Simulation summary

Formula; Symmetry; Method; Result
orthorhombic Ga5As4Sb; Imm2; PBEsol; compression modulus 64 GPa
trigonal CaBe5As4; P-3m1; LDA; formation energy -0.3 eV/atom